Calculated properties

RPBE + transition-state theory with r²SCAN vibrations run on titanium trialuminide (Al3Ti) [I4/mmm], native Ti interstitial, D0_22 structure (remark: the same calculation in r2SCAN missed its lab check on diffusion in compounds; its lowest form is Ti on Al's site plus Al interstitial) finished: log10 of the defect's own diffusion coefficient in cm²/s at 300 °C (in the basal plane) = -16.8